| formula | space group | case | theory | remark | result |
|---|---|---|---|---|---|
| Ge3Pt2 | P6_3/mmc | - | WC | - | N(E) within ~0.2 eV of E_F 0.377 states/eV per atom |
| NbPtTa | Fmmm | lattice parameters set to TaNbNi values | DFT (LDA) | - | N(E) within ~0.2 eV of E_F 0.814 states/eV per atom |
| PbNiBiF | P4/nmm | -0.75% uniaxial strain along [001] | DFT-HSE06 | doubtful: the k-mesh, or the interpolation on it, may be too coarse | N(E) within ~0.2 eV of E_F 0.390 states/eV per atom |
| VNb2Cr2N5 | Imm2 | - | DFT-PBEsol | - | N(E) within ~0.2 eV of E_F 0.586 states/eV per atom; spin polarisation in the vicinity of the Fermi level 15.08 %; largest single-site spin moment (m_max) 2.162 Bohr magnetons |
| CoIrSi4 | P4/mmm | - | DFT-r2SCAN | - | N(E) within ~0.2 eV of E_F 0.284 states/eV per atom |
| AgBrPbSe | P4/nmm | - | DFT-r2SCAN | - | N(E) within ~0.2 eV of E_F 0.162 states/eV per atom |
| Mn2NbSc | P4/mmm | - | DFT-PBEsol | - | N(E) within ~0.2 eV of E_F 1.068 states/eV per atom; spin polarisation in the vicinity of the Fermi level -65.23 %; largest single-site spin moment (m_max) 0.905 Bohr magnetons |
| MnNi3S2Se2 | Cmm2 | - | DFT-PBEsol | - | N(E) within ~0.2 eV of E_F 0.540 states/eV per atom |
| MoIrRh3Ni3 | P-4m2 | - | v2-sregTM | - | N(E) within ~0.2 eV of E_F 1.575 states/eV per atom |
| PdIn6 | P4/mmm | - | TPSS | - | N(E) within ~0.2 eV of E_F 0.492 states/eV per atom |
| B2 GaNi | - | - | DFT-HSE06 | - | N(E) within ~0.2 eV of E_F 0.261 states/eV per atom; average v_F 11.90 10⁵ m/s |
| AlNi2Pd2 | I4/mmm | - | SCAN+rVV10 | - | N(E) within ~0.2 eV of E_F 0.625 states/eV per atom; spin polarisation in the vicinity of the Fermi level -51.48 %; largest single-site spin moment (m_max) 0.706 Bohr magnetons |